DFT results

Within PW91, a freestanding sheet of ordered Sn0.5Ge0.5S2 is found to have a hole mass (harmonic mean over directions) of 0.462 m_e.